{"compound": "TaNbMoP3", "space_group": "P3m1", "system": "N substituting for P (next to 3 Nb and 3 Ta), 1 in 12", "method": "r2SCAN", "DOS within ~0.4 eV of EF [states/eV per atom]": 0.344}
{"compound": "Ti₂TaNbC₂", "space_group": "P3m1, No. 156", "system": "neutral vacancy on the Nb sublattice (V_Nb) (site 1 of 2), 48-atom host supercell", "method": "r2SCAN", "DOS within ~0.4 eV of EF [states/eV per atom]": 0.684}
{"compound": "Mo₈Rh₄Al₃Ni", "space_group": "I4/mmm, No. 139", "method": "r2SCAN", "DOS within ~0.4 eV of EF [states/eV per atom]": 0.622, "mixing energy relative to Mo₂RhAl and Mo₂RhNi in the P4/mmm structure [meV per atom]": -1.570}
{"compound": "Y₆Al₂O", "space_group": "Fm3̄m, No. 225", "method": "HSE06", "DOS within ~0.4 eV of EF [states/eV per atom]": 0.745, "G_VRH [GPa]": 40.74, "aggregate Young's modulus Y (VRH) [GPa]": 101.0, "C11 [GPa]": 109.1, "C12 [GPa]": 42.66, "C44 [GPa]": 46.71}
{"compound": "NpIrSn", "space_group": "P6̄2m, No. 189", "method": "PBEsol+SOC", "DOS within ~0.4 eV of EF [states/eV per atom]": 1.807, "highest spin moment of any atom [Bohr magnetons]": 2.977, "largest magnitude of the atomic orbital moment μL [Bohr magnetons]": 3.014}
{"compound": "Ti₅Ru₆Zn", "space_group": "Immm, No. 71", "system": "neutral Zn on the Ru site (Zn_Ru) (next to 6 Ru, 6 Ti and 2 Zn), 24-atom host supercell", "method": "r2SCAN", "DOS within ~0.4 eV of EF [states/eV per atom]": 0.385}
{"compound": "Hf₄GeSi", "space_group": "I422, No. 97", "system": "neutral Ge on the Si site (Ge_Si), 24-atom host supercell", "method": "PBEsol", "DOS within ~0.4 eV of EF [states/eV per atom]": 0.454}
{"compound": "A15 V3Pd", "space_group": "Pm-3n", "method": "r2SCAN+rVV10+SOC", "DOS within ~0.4 eV of EF [states/eV per atom]": 1.258}
{"compound": "AuSbTe₂", "space_group": "Cmmm, No. 65", "method": "HSE06", "DOS within ~0.4 eV of EF [states/eV per atom]": 0.398}
{"compound": "Sc₅SiTe₅", "space_group": "P1̄, No. 2", "system": "neutral Sc on the Te site (Sc_Te) (site 1 of 3), 33-atom host supercell", "method": "AM05", "DOS within ~0.4 eV of EF [states/eV per atom]": 0.502}
{"compound": "Mg₆Sn₅Bi", "space_group": "C2/m, No. 12", "method": "PBEsol", "DOS within ~0.4 eV of EF [states/eV per atom]": 0.418}
{"compound": "TiSSe", "space_group": "Cmc2₁, No. 36", "method": "vdW-DF-C09", "DOS within ~0.4 eV of EF [states/eV per atom]": 0.344}